Calculations on a neutral Pt vacancy defect (v(Pt)) (site 3 of 4) in Hf2PdPt9 [P4/mmm] (24-atom cell, μ_i = μ_i(pure element)) with DFT-r2SCAN (remark: doubtful) yield an energy of formation of 1.93 eV.

Calculations on a neutral Ga-on-Sb antisite defect (Ga(Sb)) (next to 4 Ga) in AlAsGaSb [P3m1] (36-atom cell, μ_i = μ_i(pure element)) with DFT-PBEsol (remark: doubtful) yield an energy of formation of 0.93 eV.

Calculations on a neutral H vacancy in SrNiH6 [R-3m] (32-atom cell, from the pure elements) with DFT-HSE06 (remark: doubtful: it includes the strain energy of another functional's geometry) yield an energy of formation of 0.56 eV.

With DFT-HSE06, we obtain for a neutral Cu vacancy defect (v(Cu)) in CuPd [R-3m] (32-site supercell, μ_Pd at the Pd-rich limit) (remark: doubtful: it includes the strain energy of another functional's geometry) an energy of formation of 0.91 eV.

Calculations on a neutral Ti-on-Zr antisite defect (Ti(Zr)) in C5Ti4Zr2 [R-3m] (33-atom cell, μ_i = μ_i(pure element)) with DFT-r2SCAN yield an energy of formation of 0.74 eV.

Calculations on a neutral Pd vacancy in MgLaPd2 [R-3m] (64-atom cell, from the pure elements) with SevenNet-0 (machine-learned potential) yield an energy of formation of 1.52 eV.

With PET-OMat-S (machine-learned potential), we obtain for a neutral interstitial H atom (H(i)) in CaIr4Y [F-43m] (24-atom cell, μ_i = μ_i(pure element)) an energy of formation of 0.22 eV.

With DFT-HSE06, we obtain for a neutral Co vacancy defect (v(Co)) in Al4CoTi [Amm2] (36-atom cell, μ_i = μ_i(pure element)) (remark: doubtful: it includes the strain energy of another functional's geometry) an energy of formation of 0.87 eV.

With DFT (LDA), we obtain for a neutral Sn vacancy defect (v(Sn)) in In2MgO6Sn [R3] (40-atom cell, μ_i = μ_i(pure element)) (remark: doubtful: it includes the strain energy of another functional's geometry) an energy of formation of 11.77 eV.

With DFT-HSE06, we obtain for a neutral S vacancy defect (v(S)) in S2Sr [C2/c] (24-site supercell, μ_Sr at the Sr-rich limit) (remark: doubtful: it includes the strain energy of another functional's geometry) an energy of formation of -1.50 eV.

With r2SCAN+rVV10, we obtain for the neutral Cs self-interstitial (Cs(i)) in CsFeMo2O8 [P-3] (36-atom cell, μ_i = μ_i(pure element)) (remark: not the ground state; doubtful: it includes the strain energy of another functional's geometry) an energy of formation of -1.83 eV.

With DFT-PBEsol, we obtain for a neutral N vacancy defect (v(N)) (site 2 of 5) in AlAsGa5N5 [Cm] (36-atom cell, μ_i = μ_i(pure element)) an energy of formation of 3.06 eV.

With DFT-PBEsol, we obtain for a neutral In vacancy defect (v(In)) (4-fold site) in In7Ni3 [Im-3m] (40-site supercell, μ_Ni at the Ni-rich limit) an energy of formation of 1.84 eV.

Calculations on a neutral interstitial C atom (C(i)) in B3Ni7 [P63mc] (40-site supercell, μ_Ni at the Ni-rich limit) with r2SCAN+rVV10 yield an energy of formation of 2.29 eV.

Calculations on a neutral Sb-on-Sc antisite defect (Sb(Sc)) in GeSb2Sc2Te7 [P-3m1] (36-atom cell, μ_i = μ_i(pure element)) with rVV10 yield an energy of formation of 2.34 eV.

Calculations on a neutral Ge vacancy (site 2 of 12) in Ge3Si [Cm] (64-atom cell, Si-rich) with DFT-r2SCAN (remark: doubtful) yield an energy of formation of 2.60 eV.

Calculations on a neutral Au-on-Ge antisite (next to 4 Au and 4 Zr) in ZrAuGe2 [C2/m] (32-atom cell, from the pure elements) with DFT-PBEsol yield an energy of formation of 0.43 eV.

Calculations on a neutral Pd-on-W antisite in WPd2 [Immm] (27-atom cell, Pd-rich) with r2SCAN+rVV10 yield an energy of formation of -0.01 eV.

Calculations on a neutral In-on-Na antisite defect (In(Na)) in I4In2KNa [P2/m] (32-atom cell, μ_i = μ_i(pure element)) with DFT-r2SCAN yield an energy of formation of 1.84 eV.

With SevenNet-l3i5 (machine-learned potential), we obtain for a neutral Mg vacancy (next to 1 S and 3 Te) in Mg2Zn2S3Te [P3m1] (32-atom cell, from the pure elements) an energy of formation of 2.16 eV.

With r2SCAN+rVV10, we obtain for a neutral La-on-Ca antisite in CaMg5La2 [C2/m] (32-atom cell, from the pure elements) (remark: doubtful: it includes the strain energy of another functional's geometry) an energy of formation of -0.11 eV.

With DFT-r2SCAN, we obtain for a neutral Sb interstitial in Hf3Ti7Ga3Sb3 [P-62m] (32-atom cell, from the pure elements) an energy of formation of 0.16 eV.

Calculations on a neutral interstitial H atom (H(i)) in AlCu3 [P63/mmc] (24-site supercell, μ_Al at the Al-rich limit) with AM05 (remark: doubtful: it includes the strain energy of another functional's geometry) yield an energy of formation of 0.41 eV.

With r2SCAN+SOC, we obtain for a neutral Se vacancy defect (v(Se)) (site 2 of 3) in Cd4Mg2Se3Te3 [Cm] (36-atom cell, μ_i = μ_i(pure element)) (remark: doubtful: it includes the strain energy of another functional's geometry) an energy of formation of 3.62 eV.

With DFT-HSE06, we obtain for a neutral Rh vacancy in CaMg2Rh [Cmcm] (32-atom cell, from the pure elements) (remark: doubtful: it includes the strain energy of another functional's geometry) an energy of formation of 1.67 eV.

With HSE06+D3(BJ), we obtain for a neutral Se vacancy defect (v(Se)) (site 1 of 5) in Ga5InSSe5 [Cm] (36-atom cell, μ_i = μ_i(pure element)) (remark: doubtful: it includes the strain energy of another functional's geometry) an energy of formation of 3.52 eV.

With PET-OMAD-S (machine-learned potential), we obtain for a neutral Sc vacancy defect (v(Sc)) (next to 1 Bi, 2 Ge and 3 Te) in BiGe3Sc8Te4 [R-3m] (32-atom cell, μ_i = μ_i(pure element)) an energy of formation of 3.39 eV.

Calculations on a neutral Ge vacancy defect (v(Ge)) in GeIn2O7Si [Cm] (44-atom cell, μ_i = μ_i(pure element)) with DFT-PBEsol yield an energy of formation of 12.15 eV.

With DFT (LDA), we obtain for a neutral P vacancy defect (v(P)) in Al3N2P [I-4m2] (54-atom cell, μ_i = μ_i(pure element)) (remark: doubtful: it includes the strain energy of another functional's geometry) an energy of formation of 0.90 eV.

Calculations on a neutral interstitial H atom (H(i)) in HfO4Sn [Cmmm] (48-atom cell, μ_i = μ_i(pure element)) with OFR2 (remark: doubtful: it includes the strain energy of another functional's geometry) yield an energy of formation of 1.34 eV.

With PET-MAD-S 1.6 (machine-learned potential), we obtain for a neutral Te-on-Se antisite defect (Te(Se)) in Fr3SeTe [P-6] (30-atom cell, μ_i = μ_i(pure element)) (remark: doubtful: it relaxed to a cell whose proportions differ from the given one's by over 8%) an energy of formation of -0.20 eV.

Calculations on a neutral Pd vacancy defect (v(Pd)) (site 3 of 4) in Pd4Sb4Zr3 [P1] (33-atom cell, μ_i = μ_i(pure element)) with PET-OMat-S (machine-learned potential) yield an energy of formation of 1.36 eV.